α-cristobalite SiO2(101) with a single-silanol density of 4.9 nm⁻², band of the antisymmetric Si-O stretch of O bonded to two Si (one mode per cell) at the reacting site before the step O-SiMe3* + ZrCl4 → O-ZrCl3* + SiMe3Cl (earlier: SiMe3(NMe2) binds at O-H and loses NMe2 as HNMe2), 1.6 nm² cell
functional: DFT-PBEsol
mean length of the stretching bonds: 1.637 Å

clean, 2×1-reconstructed (001) face of silicon, band of the rock of SnH3 bonded to Ge (2 modes per cell) at the reacting site after the step SnH4(g) → SnH3* + H* (at neighbouring atoms of two dimers in one row (bare Ge and bare Ge)), 2.4 nm² cell
functional: rev-vdW-DF2
remark: not checked against measurements; the product may have lower forms
infrared intensity (per cell, field normal to the surface): 0.9 km/mol

monoclinic zirconium(IV) oxide, lanthanum–titanium complex (La_{Zr}–Ti_{Zr}), charge -2, spin 1/2, about C1 symmetry, nucleus: O with 1 Ti at 2.02 Å and 2 Zr at 2.02 to 2.14 Å, 2.02 Å from the atom with the most spin
functional: PBEsol on HSE06 geometries
isotropic ¹⁷O hyperfine coupling a: 3.93 MHz
axial ¹⁷O hyperfine coupling b (A∥ = a + 2b): -1.44 MHz
quadrupole coupling eQVzz/h of ¹⁷O: -0.59 MHz
net spin on the atom (in its Voronoi cell): 0.011 electrons

monoclinic hafnium(IV) oxide, fluorine–scandium complex (F_{O}–Sc_{Hf}), charge +1, spin 1/2, on the O site with 3 Hf at a mean 2.08 Å, about C1 symmetry, nucleus: Sc with 6 O at 2.09 to 2.21 Å and 1 F at 2.19 Å, part of the defect, 2.16 Å from the atom with the most spin
functional: DFT-HSE06
remark: not checked against measurements
quadrupole coupling eQVzz/h of ⁴⁵Sc: -16.6 MHz
field-gradient asymmetry η: 0.52